Formula & System & Functional & Remark & Maxwellian electron-impact ionization rate coefficient at T_e = 2 eV [m³/s] & Maxwellian electron-impact ionization rate coefficient at T_e = 3 eV [m³/s] & Maxwellian electron-impact ionization rate coefficient at T_e = 5 eV [m³/s] & Maxwellian electron-impact ionization rate coefficient at T_e = 10 eV [m³/s] \\
\hline
gaseous MoCp(allyl) & name: (allyl)(cyclopentadienyl)molybdenum & binary-encounter-Bethe (BEB) theory on G0W0 levels//ωB97X-D3(BJ) & not checked against measurements; a ground state's spin is unsure & 2.5e-15 & 1.3e-14 & 5.8e-14 & 2.4e-13 \\